Relaxed structures from a DFT study of these cases:
- Sn on Ga's site with added H near the interface of amorphous Al2O3 on β-Ga2O3(-201)
- Sn on Ga's site near the interface of amorphous Al2O3 on β-Ga2O3(-201)

They can include metastable forms and reference structures, such as a clean host or a free molecule. Learned potentials proposed many of the starting structures, and made any amorphous part.

A periodic cell (Al48Ga59O162Sn, charge -1), relaxed in HSE06:
270
Lattice="10.5862 0 0 0.3246 10.5813 0 0 0 25.3893" pbc="T T T"
Al 0.459 9.935 0.027
Ga 5.97 8.69 0.122
Ga 3.675 6.667 0.217
Ga 9.874 2.261 0.346
Ga 7.835 0.15 0.426
Ga 1.688 4.245 0.429
O 3.376 4.863 0.812
O 5.448 6.95 0.777
O 7.607 9.083 1.027
O 0.987 2.677 1.069
O 0.395 5.518 1.064
O 4.761 9.963 1.104
O 9.594 0.474 1.174
O 3.882 1.916 1.238
O 6.209 4.022 1.154
O 8.391 6.138 1.165
O 6.653 1.443 1.261
O 2.613 7.701 1.289
O 10.492 8.499 1.312
O 1.847 10.434 1.314
O 8.822 3.395 1.417
Ga 6.46 5.899 2.014
Ga 4.343 3.776 2.079
Ga 2.078 1.616 2.225
Ga 8.697 8.037 2.182
Ga 3.215 9.288 2.166
Ga 1.043 7.203 2.25
Ga 5.067 0.811 2.42
Ga 7.274 2.916 2.478
Ga 9.386 4.959 2.478
Ga 10.85 10.124 2.624
O 2.762 3.231 3.145
O 4.939 5.329 3.108
O 7.122 7.378 3.138
O 3.317 0.404 3.294
O 5.509 2.546 3.327
O 9.902 6.73 3.257
O 7.673 4.655 3.356
O 2.085 6.043 3.419
O 4.3 8.199 3.403
O 1.491 8.849 3.407
O 9.259 9.467 3.435
O 0.625 1.097 3.469
O 6.465 10.267 3.491
O 8.334 1.779 3.589
O 10.534 3.942 3.561
Ga 3.793 6.514 3.954
Ga 5.995 8.551 4.008
Ga 7.799 0.118 4.146
Ga 10.014 2.282 4.145
Ga 1.668 4.375 4.067
Ga 9.774 6.904 5.135
Ga 3.21 0.55 5.156
Ga 5.392 2.681 5.192
Ga 7.578 4.796 5.21
Ga 1.399 8.98 5.251
O 4.919 0.984 5.682
O 7.095 3.106 5.73
O 9.289 5.225 5.71
O 0.873 7.299 5.721
O 3.09 9.454 5.724
O 2.077 1.749 5.95
O 4.243 3.886 5.921
O 1.515 4.52 5.925
O 6.432 5.994 5.938
O 3.689 6.638 5.851
O 8.63 8.079 5.937
O 5.887 8.729 5.88
O 7.709 0.276 5.978
O 9.889 2.415 5.987
O 10.813 10.193 5.973
Ga 4.873 5.422 6.941
Ga 4.12 8.385 6.935
Ga 0.521 1.168 6.984
Ga 8.132 2.056 7.002
Ga 2.697 3.295 6.964
Ga 10.308 4.177 6.992
Ga 1.919 6.27 6.956
Ga 7.076 7.519 6.96
Ga 9.251 9.614 6.982
Ga 6.282 10.51 6.955
O 2.537 7.825 7.933
O 4.731 9.938 7.925
O 9.335 0.805 7.988
O 6.569 1.478 7.958
O 0.938 2.944 7.981
O 8.746 3.607 7.994
O 3.13 5.083 7.978
O 0.369 5.699 7.997
O 5.298 7.163 7.968
O 7.48 9.256 7.973
O 3.767 2.232 8.139
O 1.574 0.091 8.183
O 5.921 4.357 8.188
O 8.121 6.44 8.192
O 10.296 8.541 8.194
Ga 3.272 0.559 8.723
Ga 5.437 2.676 8.759
Ga 7.597 4.792 8.808
Ga 9.797 6.88 8.809
Ga 1.395 9.004 8.766
Ga 5.213 7.296 9.849
Ga 9.222 0.932 9.854
Ga 0.829 3.111 9.855
Ga 3.018 5.223 9.86
Ga 7.378 9.386 9.852
O 0.339 1.407 10.339
O 2.539 3.537 10.343
O 4.708 5.634 10.443
O 6.919 7.691 10.373
O 9.076 9.822 10.376
O 3.196 0.756 10.541
O 5.902 0.021 10.572
O 8.094 2.134 10.638
O 5.379 2.783 10.597
O 4.046 8.523 10.552
O 1.252 9.118 10.614
O 10.275 4.293 10.662
O 7.512 4.902 10.665
O 9.703 7.007 10.663
O 1.924 6.41 10.752
Ga 1.319 0.441 11.648
Ga 6.516 1.539 11.629
Ga 3.566 2.4 11.586
Ga 2.504 8.042 11.605
Ga 4.664 10.053 11.63
Ga 8.711 3.687 11.67
Ga 5.749 4.52 11.706
Ga 0.301 5.836 11.744
Ga 7.906 6.659 11.727
Ga 10.095 8.772 11.682
O 1.968 1.983 12.548
O 4.252 3.777 12.63
O 8.534 8.209 12.643
O 2.873 9.983 12.553
O 10.68 10.363 12.573
O 4.782 1.132 12.693
O 6.978 3.292 12.738
O 6.334 6.102 12.665
O 7.541 0.464 12.83
O 9.75 2.624 12.848
O 9.123 5.421 12.794
O 0.609 7.565 12.828
O 5.748 8.907 12.754
O 1.349 4.773 12.914
O 3.333 7.844 13.26
Ga 9.219 0.955 13.357
Ga 0.849 3.102 13.426
Ga 5.099 7.293 13.443
Ga 7.37 9.372 13.41
Sn 3.236 5.353 13.486
Al 2.844 9.426 14.279
Al 4.65 1.1 14.496
Al 6.856 3.31 14.534
Al 9.106 5.431 14.623
Al 0.491 7.57 14.644
O 4.447 10.029 14.911
O 6.277 1.687 14.996
O 1.319 0.049 15.103
O 8.516 3.805 15.092
O 9.077 0.925 15.191
O 0.718 2.767 15.216
O 5.626 4.433 15.241
O 10.729 5.903 15.172
O 7.984 6.607 15.338
O 5.347 7.33 15.318
O 2.039 8.134 15.281
O 7.249 9.454 15.256
O 3.52 2.183 15.38
O 2.789 4.852 15.372
O 9.923 8.7 15.415
Al 1.85 1.532 15.935
Al 6.395 5.995 15.897
Al 7.283 0.608 16.119
Al 10.55 10.271 16.109
Al 9.638 2.634 16.21
Al 4.012 3.757 16.181
Al 5.531 8.999 16.156
Al 8.411 8.277 16.446
Al 1.338 5.088 16.532
Al 2.303 8.249 17.02
O 5.598 0.078 17.055
O 0.089 1.262 17.097
O 7.957 2.191 17.088
O 10.47 4.079 17.201
O 3.924 8.975 17.287
O 8.66 10.152 17.257
O 6.872 5.205 17.402
O 1.477 6.709 17.429
O 6.729 8.057 17.361
O 2.565 0.939 17.536
O 0.98 9.368 17.505
O 2.623 4.119 17.554
O 5.069 3.445 17.72
O 9.266 7.157 17.723
Al 4.059 0.07 17.913
Al 6.958 3.354 18.089
Al 1.041 0.353 18.282
Al 8.148 5.917 18.356
Al 0.274 7.395 18.688
Al 7.778 0.503 18.807
Al 3.815 4.088 18.79
Al 10.181 4.074 18.925
O 8.43 4.231 18.975
Al 6.613 8.253 19.121
O 6.615 1.878 19.19
O 10.658 5.715 19.572
O 4.343 0.412 19.666
O 4.181 5.543 19.704
O 7.448 6.775 19.734
O 2.108 7.894 19.659
O 4.917 8.315 19.742
O 7.527 9.608 19.731
O 9.117 0.654 19.901
O 0.423 2.851 19.885
O 10.285 8.551 19.944
O 1.138 0.152 19.961
O 3.48 2.91 20.061
Al 3.603 7.155 20.142
Al 5.2 2.03 20.284
Al 1.909 3.042 20.826
Al 1.219 9.082 20.846
Al 4.393 9.691 20.802
Al 10.502 1.25 20.902
Al 9.041 9.584 20.867
O 5.803 3.695 20.99
Al 0.304 5.797 21.309
Al 5.028 5.279 21.364
Al 7.972 6.474 21.399
O 1.648 4.639 21.672
O 4.08 6.841 21.83
O 2.898 9.414 21.78
O 9.219 5.215 21.853
O 8.631 8.008 21.928
O 10.582 10.22 21.928
O 5.392 1.45 21.984
O 1.543 1.803 21.965
O 0.887 7.29 22.014
O 6.4 6.224 22.099
O 5.514 9.306 22.103
O 9.469 2.187 22.248
O 8.131 10.51 22.348
Al 6.146 0.046 22.756
Al 5.594 3.112 22.765
O 4.282 4.393 22.785
Al 5.472 7.631 22.834
Al 8.871 3.715 22.907
Al 9.255 0.626 23.217
Al 2.638 4.753 23.163
O 7.177 3.679 23.501
Al 3.094 9.398 23.561
Al 1.725 1.71 23.682
Al 0.963 7.357 23.739
Al 8.614 8.296 23.667
O 6.907 7.968 23.993
O 3.04 0.52 24.11
O 2.049 3.401 24.145
O 2.178 6.117 24.22
O 9.85 7.037 24.247
O 4.253 8.146 24.199
O 1.518 8.937 24.268
O 0.229 1.018 24.364
O 5.259 2.4 24.413
O 9.735 4.137 24.414
O 9.412 9.719 24.413
O 6.183 10.489 24.509
O 8.255 1.665 24.688
Al 4.477 0.958 25.152
Al 6.805 2.862 25.151
Al 9.575 5.651 25.298

A periodic cell (Al48Ga59HO162Sn, charge +2), relaxed in r2SCAN:
271
Lattice="10.5862 0 0 0.3246 10.5813 0 0 0 25.3893" pbc="T T T"
Al 0.462 9.922 0.026
Ga 5.978 8.674 0.132
Ga 3.684 6.652 0.211
Ga 9.883 2.247 0.349
Ga 7.828 0.137 0.422
Ga 1.693 4.228 0.444
O 3.379 4.854 0.828
O 5.45 6.939 0.795
O 0.985 2.669 1.099
O 0.402 5.511 1.075
O 7.604 9.074 1.052
O 4.767 9.946 1.106
O 9.591 0.463 1.185
O 3.881 1.906 1.239
O 6.211 4.017 1.16
O 8.397 6.134 1.157
O 6.656 1.43 1.27
O 2.617 7.684 1.283
O 10.493 8.484 1.306
O 1.852 10.423 1.312
O 8.823 3.38 1.414
Ga 6.466 5.878 2.015
Ga 4.347 3.759 2.081
Ga 2.087 1.596 2.226
Ga 1.046 7.177 2.229
Ga 8.701 8.015 2.176
Ga 3.218 9.27 2.152
Ga 5.075 0.79 2.41
Ga 7.277 2.897 2.473
Ga 9.396 4.942 2.462
Ga 10.851 10.108 2.622
O 4.951 5.301 3.139
O 2.778 3.202 3.177
O 7.134 7.35 3.162
O 3.323 0.379 3.295
O 5.511 2.526 3.33
O 9.906 6.712 3.254
O 7.681 4.638 3.351
O 2.073 6.037 3.442
O 4.285 8.192 3.425
O 1.497 8.826 3.399
O 0.642 1.067 3.497
O 9.274 9.435 3.462
O 6.454 10.26 3.515
O 8.328 1.774 3.606
O 10.527 3.94 3.581
Ga 3.792 6.495 3.939
Ga 5.994 8.532 3.989
Ga 7.804 0.099 4.125
Ga 10.02 2.266 4.124
Ga 1.67 4.356 4.061
Ga 3.197 0.526 5.138
Ga 9.77 6.891 5.11
Ga 5.381 2.663 5.173
Ga 7.578 4.78 5.187
Ga 1.391 8.96 5.224
O 4.888 0.982 5.725
O 9.271 5.231 5.749
O 7.07 3.107 5.76
O 0.849 7.3 5.769
O 3.062 9.449 5.775
O 1.507 4.5 5.94
O 6.426 5.964 5.946
O 3.674 6.613 5.869
O 8.625 8.059 5.944
O 5.864 8.714 5.883
O 7.695 0.271 5.974
O 2.078 1.722 5.97
O 9.886 2.409 5.98
O 4.237 3.847 5.959
O 10.811 10.168 5.985
Ga 4.872 5.389 6.927
Ga 1.922 6.238 6.933
Ga 7.066 7.498 6.924
Ga 4.116 8.355 6.918
Ga 9.236 9.605 6.948
Ga 6.261 10.492 6.927
Ga 0.512 1.15 6.954
Ga 8.118 2.04 6.967
Ga 2.692 3.256 6.965
Ga 10.31 4.154 6.967
O 9.332 0.805 7.966
O 6.571 1.443 8
O 0.934 2.917 7.989
O 8.757 3.57 8.017
O 3.117 5.041 7.997
O 0.383 5.664 8.037
O 5.297 7.129 7.961
O 2.551 7.77 7.991
O 7.455 9.239 7.95
O 4.738 9.893 7.978
O 1.542 0.095 8.229
O 3.72 2.215 8.24
O 5.891 4.347 8.24
O 8.084 6.446 8.229
O 10.252 8.559 8.233
Ga 3.257 0.509 8.733
Ga 9.786 6.863 8.745
Ga 1.383 8.983 8.695
Ga 5.426 2.648 8.759
Ga 7.598 4.764 8.77
Ga 9.181 1.015 9.791
Ga 0.796 3.064 9.829
Ga 2.985 5.183 9.835
Ga 5.223 7.264 9.802
Ga 7.292 9.428 9.778
O 8.977 9.915 10.324
O 0.295 1.388 10.405
O 2.471 3.527 10.446
O 6.888 7.741 10.418
O 4.649 5.649 10.478
O 5.849 0.056 10.578
O 3.107 0.65 10.615
O 8.022 2.173 10.609
O 5.293 2.801 10.639
O 10.204 4.253 10.616
O 4.086 8.507 10.562
O 1.249 9.062 10.605
O 7.481 4.935 10.657
O 9.721 7.049 10.654
O 1.885 6.332 10.857
Ga 10.03 8.881 11.437
Ga 2.581 7.977 11.523
Ga 1.349 0.316 11.622
Ga 6.493 1.558 11.633
Ga 3.537 2.388 11.597
Ga 5.75 4.542 11.642
Ga 4.679 10.045 11.624
Ga 8.66 3.668 11.66
Ga 0.202 5.746 11.654
Ga 7.88 6.661 11.681
O 1.995 1.828 12.633
O 4.177 3.937 12.639
O 8.585 8.217 12.625
O 10.684 10.284 12.559
O 4.721 1.18 12.699
O 6.925 3.318 12.724
O 6.317 6.097 12.684
O 2.844 9.601 12.653
O 7.528 0.461 12.808
O 9.695 2.568 12.829
O 9.1 5.434 12.762
O 5.736 8.96 12.805
O 1.189 4.651 12.884
O 3.482 7.026 12.977
O 0.436 7.475 13.105
H 10.036 7.64 13.143
Ga 9.218 0.886 13.36
Ga 0.786 2.932 13.429
Ga 7.409 9.383 13.434
Sn 2.96 5.21 13.454
Ga 5.243 7.349 13.482
Al 4.646 1.192 14.517
Al 6.867 3.369 14.534
Al 2.762 9.69 14.457
Al 9.12 5.463 14.609
O 4.429 10.128 14.919
O 6.278 1.746 14.974
Al 0.594 7.56 14.978
O 1.272 0.245 15.114
O 8.531 3.848 15.059
O 9.075 0.956 15.19
O 5.633 4.52 15.205
O 10.755 5.854 15.207
O 3.51 2.313 15.347
O 0.743 2.933 15.251
O 7.997 6.663 15.296
O 5.33 7.373 15.319
O 2.207 8.217 15.28
O 7.261 9.484 15.264
O 2.889 5.072 15.371
O 9.963 8.726 15.507
Al 6.426 6.058 15.928
Al 1.838 1.689 16.018
Al 7.273 0.687 16.141
Al 9.611 2.722 16.245
Al 4.078 3.849 16.167
Al 5.538 9.062 16.19
Al 10.469 10.354 16.227
Al 8.416 8.307 16.488
Al 1.291 5.081 16.552
O 5.619 0.153 17.035
O 7.941 2.27 17.043
O 0.09 1.375 17.126
Al 2.356 8.319 17.15
O 10.434 4.122 17.249
O 1.399 6.791 17.304
O 3.97 9.067 17.3
O 8.689 10.212 17.262
O 6.912 5.225 17.393
O 6.724 8.086 17.355
O 2.627 4.146 17.471
O 1.035 9.494 17.473
O 2.594 1.044 17.552
O 5.076 3.489 17.695
O 9.259 7.164 17.728
Al 4.091 0.163 17.94
Al 6.959 3.376 18.119
Al 1.061 0.459 18.32
Al 8.169 5.909 18.394
Al 0.263 7.378 18.711
Al 3.796 4.095 18.771
Al 7.784 0.503 18.867
Al 10.17 4.06 18.983
O 8.42 4.224 19.02
Al 6.61 8.247 19.145
O 6.619 1.879 19.173
O 2.131 7.908 19.509
O 10.686 5.714 19.57
O 4.37 0.433 19.681
O 4.163 5.554 19.666
O 7.453 6.777 19.744
O 4.916 8.326 19.731
O 7.541 9.6 19.731
O 9.154 0.663 19.898
O 0.458 2.834 19.878
O 10.302 8.562 19.928
O 1.176 0.157 19.976
O 3.475 2.909 20.026
Al 3.601 7.167 20.131
Al 5.214 2.046 20.301
Al 4.413 9.701 20.811
Al 10.527 1.247 20.936
Al 1.931 3.038 20.85
Al 1.23 9.092 20.852
Al 9.056 9.575 20.898
O 5.807 3.704 20.961
Al 0.32 5.795 21.325
Al 5.024 5.282 21.352
Al 7.976 6.469 21.42
O 1.656 4.633 21.682
O 9.237 5.212 21.843
O 4.077 6.841 21.81
O 2.909 9.386 21.759
O 8.648 8.005 21.933
O 10.598 10.208 21.931
O 5.404 1.456 21.989
O 1.564 1.791 21.977
O 0.932 7.31 21.973
O 6.398 6.218 22.099
O 5.536 9.302 22.102
O 9.49 2.185 22.245
O 8.144 10.525 22.326
Al 6.162 0.049 22.763
Al 5.607 3.118 22.773
O 4.286 4.384 22.767
Al 5.48 7.624 22.844
Al 8.89 3.71 22.911
Al 9.254 0.629 23.233
Al 2.648 4.737 23.182
O 7.191 3.689 23.494
Al 3.104 9.389 23.559
Al 1.74 1.697 23.699
Al 0.988 7.358 23.718
Al 8.627 8.274 23.685
O 6.919 7.949 24.002
O 3.06 0.508 24.103
O 2.066 3.385 24.164
O 2.189 6.115 24.214
O 9.877 7.023 24.225
O 4.263 8.135 24.196
O 1.525 8.938 24.256
O 0.235 1.01 24.37
O 5.27 2.404 24.417
O 9.761 4.128 24.415
O 9.409 9.711 24.414
O 6.208 10.485 24.517
O 8.26 1.659 24.681
Al 4.489 0.957 25.148
Al 6.82 2.87 25.15
Al 9.591 5.647 25.29

A periodic cell (Al48Ga59HO162Sn, charge +2), relaxed in r2SCAN:
271
Lattice="10.5862 0 0 0.3246 10.5813 0 0 0 25.3893" pbc="T T T"
Al 0.464 9.91 0.04
Ga 3.691 6.645 0.227
Ga 5.981 8.669 0.151
Ga 7.827 0.133 0.439
Ga 9.886 2.232 0.369
Ga 1.699 4.218 0.466
O 3.39 4.845 0.813
O 5.461 6.928 0.789
O 7.616 9.062 1.047
O 0.992 2.651 1.091
O 0.412 5.505 1.069
O 4.771 9.945 1.106
O 9.593 0.454 1.186
O 3.889 1.902 1.246
O 6.212 4.011 1.163
O 8.406 6.128 1.151
O 6.661 1.428 1.266
O 2.618 7.686 1.273
O 10.499 8.477 1.299
O 1.856 10.417 1.309
O 8.814 3.376 1.396
Ga 6.471 5.87 2.021
Ga 4.354 3.753 2.085
Ga 2.093 1.588 2.235
Ga 1.053 7.175 2.234
Ga 8.709 8.007 2.185
Ga 3.221 9.264 2.165
Ga 5.079 0.785 2.427
Ga 7.282 2.89 2.485
Ga 9.395 4.938 2.464
Ga 10.858 10.102 2.631
O 4.954 5.297 3.127
O 2.776 3.204 3.155
O 9.913 6.705 3.248
O 7.139 7.342 3.154
O 3.331 0.372 3.295
O 5.521 2.514 3.332
O 7.685 4.629 3.349
O 2.086 6.026 3.419
O 4.302 8.18 3.408
O 1.509 8.82 3.394
O 0.646 1.064 3.488
O 9.28 9.429 3.455
O 6.471 10.245 3.505
O 8.341 1.757 3.593
O 10.534 3.924 3.558
Ga 3.799 6.487 3.941
Ga 6.004 8.521 3.999
Ga 7.813 0.089 4.137
Ga 10.026 2.258 4.132
Ga 1.672 4.353 4.055
Ga 3.219 0.514 5.146
Ga 9.776 6.88 5.112
Ga 5.408 2.639 5.183
Ga 7.589 4.764 5.194
Ga 1.406 8.95 5.229
O 4.916 0.956 5.718
O 9.289 5.21 5.727
O 0.867 7.28 5.736
O 3.085 9.43 5.75
O 7.1 3.082 5.752
O 2.09 1.72 5.938
O 4.255 3.837 5.92
O 1.516 4.489 5.922
O 6.435 5.957 5.925
O 3.689 6.602 5.852
O 8.627 8.051 5.928
O 5.882 8.702 5.884
O 7.71 0.256 5.98
O 9.897 2.393 5.982
O 10.819 10.165 5.962
Ga 0.529 1.141 6.944
Ga 2.712 3.247 6.936
Ga 4.886 5.375 6.907
Ga 1.928 6.231 6.928
Ga 7.076 7.485 6.928
Ga 4.127 8.342 6.918
Ga 9.25 9.591 6.947
Ga 8.139 2.023 6.993
Ga 10.322 4.144 6.967
Ga 6.283 10.473 6.95
O 3.146 5.013 7.949
O 2.555 7.771 7.947
O 9.35 0.778 7.982
O 6.588 1.429 7.998
O 0.956 2.905 7.973
O 8.772 3.563 8.011
O 0.386 5.656 8.004
O 5.307 7.113 7.955
O 7.481 9.221 7.969
O 4.748 9.881 7.965
O 1.568 0.092 8.184
O 3.747 2.203 8.202
O 5.915 4.324 8.21
O 8.096 6.426 8.203
O 10.277 8.535 8.187
Ga 3.274 0.504 8.716
Ga 5.443 2.634 8.749
Ga 9.795 6.857 8.733
Ga 1.395 8.985 8.679
Ga 7.61 4.754 8.77
Ga 9.232 0.914 9.826
Ga 0.834 3.03 9.815
Ga 3.056 5.114 9.787
Ga 5.231 7.243 9.806
Ga 7.371 9.366 9.819
O 0.333 1.366 10.413
O 2.52 3.473 10.424
O 4.715 5.589 10.442
O 6.902 7.689 10.43
O 9.057 9.819 10.396
O 1.28 9.118 10.542
O 3.151 0.643 10.585
O 8.086 2.108 10.629
O 5.338 2.76 10.626
O 10.253 4.207 10.623
O 9.701 6.994 10.616
O 4.077 8.466 10.551
O 6.221 10.576 10.588
O 7.52 4.891 10.654
O 1.927 6.271 10.661
Ga 2.509 7.927 11.482
Ga 1.386 0.272 11.591
Ga 6.531 1.507 11.615
Ga 3.582 2.349 11.582
Ga 8.707 3.637 11.647
Ga 5.795 4.514 11.631
Ga 0.271 5.754 11.575
Ga 10.102 8.761 11.608
Ga 4.677 9.993 11.603
Ga 7.936 6.64 11.693
O 0.808 7.508 12.545
O 2.034 1.806 12.631
O 4.216 3.903 12.627
O 2.888 9.617 12.613
O 10.743 10.269 12.614
O 4.744 1.137 12.684
O 6.96 3.282 12.705
O 6.369 6.055 12.711
O 8.594 8.172 12.673
O 7.563 0.451 12.835
O 9.155 5.425 12.753
O 5.755 8.962 12.824
O 9.732 2.571 12.882
O 1.223 4.683 12.875
O 3.581 6.984 12.865
Ga 9.259 0.87 13.365
Ga 0.846 2.948 13.365
Sn 3.015 5.223 13.398
Ga 7.439 9.363 13.424
Ga 5.287 7.338 13.458
H 1.104 7.721 13.473
Al 2.657 9.623 14.411
Al 4.629 1.109 14.483
Al 6.865 3.329 14.495
Al 9.109 5.509 14.568
O 6.25 1.715 14.943
O 1.944 8.105 14.862
O 4.344 10.063 14.933
O 8.512 3.872 15.045
O 1.239 0.242 15.137
O 9.061 0.988 15.207
O 0.881 3.03 15.244
O 5.623 4.468 15.185
O 3.528 2.245 15.341
O 2.887 4.973 15.309
O 10.742 5.841 15.264
O 7.954 6.655 15.319
O 5.294 7.351 15.321
O 7.23 9.479 15.273
Al 0.6 7.496 15.745
O 9.917 8.726 15.7
Al 6.375 6.013 15.883
Al 1.874 1.654 15.99
Al 7.194 0.681 16.148
Al 4.091 3.796 16.113
Al 9.458 2.702 16.242
Al 1.22 4.603 16.236
Al 5.434 9.059 16.196
Al 10.449 10.403 16.275
Al 8.288 8.328 16.459
O 5.54 0.182 17.002
O 7.824 2.301 17.009
O 10.606 1.474 17.106
O 10.336 4.074 17.21
O 8.609 10.283 17.302
O 2.544 4.12 17.431
O 6.769 5.224 17.406
O 1.236 7.154 17.387
O 6.65 8.139 17.383
O 3.898 9.137 17.383
O 2.555 1.159 17.6
O 1.035 9.713 17.558
O 5.001 3.455 17.689
O 9.099 7.118 17.725
Al 2.311 8.533 17.831
Al 4.052 0.251 17.947
Al 6.869 3.363 18.109
Al 0.981 0.699 18.391
Al 8.018 5.873 18.403
Al 3.716 4.101 18.736
Al 10.561 7.324 18.719
Al 7.768 0.517 18.894
Al 10.123 4.054 18.946
O 8.363 4.215 18.997
O 6.585 1.877 19.182
Al 6.61 8.279 19.163
O 10.647 5.708 19.565
O 2.297 8.063 19.572
O 4.346 0.452 19.695
O 4.126 5.547 19.668
O 0.46 2.823 19.822
O 7.42 6.785 19.771
O 4.949 8.34 19.78
O 7.555 9.61 19.766
O 9.165 0.684 19.897
O 10.32 8.564 19.927
O 1.176 0.199 20.007
O 3.448 2.929 20.022
Al 3.68 7.169 20.19
Al 5.186 2.058 20.317
Al 4.41 9.726 20.84
Al 1.91 3.048 20.852
Al 1.237 9.138 20.894
Al 9.047 9.59 20.928
Al 10.514 1.256 20.979
O 5.804 3.697 20.969
Al 0.303 5.799 21.332
Al 5.02 5.258 21.376
Al 7.96 6.473 21.444
O 1.634 4.639 21.678
O 9.223 5.214 21.837
O 2.911 9.416 21.8
O 4.085 6.822 21.851
O 8.652 8.008 21.939
O 10.588 10.204 21.939
O 5.386 1.45 21.996
O 1.536 1.818 21.992
O 0.942 7.321 21.95
O 6.39 6.203 22.124
O 5.54 9.301 22.12
O 9.478 2.19 22.248
O 8.142 10.544 22.329
Al 6.16 0.052 22.779
Al 5.601 3.104 22.795
O 4.266 4.355 22.765
Al 8.88 3.714 22.923
Al 5.487 7.625 22.874
Al 2.635 4.734 23.189
Al 9.238 0.641 23.268
O 7.185 3.684 23.5
Al 3.113 9.4 23.597
Al 1.736 1.703 23.719
Al 0.999 7.362 23.709
Al 8.635 8.265 23.704
O 6.928 7.944 24.01
O 3.062 0.521 24.118
O 2.053 3.391 24.17
O 2.196 6.125 24.198
O 9.889 7.016 24.211
O 4.27 8.142 24.21
O 1.522 8.941 24.254
O 0.231 1.005 24.369
O 5.278 2.394 24.429
O 9.763 4.137 24.403
O 9.411 9.707 24.414
O 6.214 10.48 24.526
O 8.264 1.651 24.679
Al 4.498 0.95 25.17
Al 6.826 2.865 25.17
Al 9.603 5.645 25.292
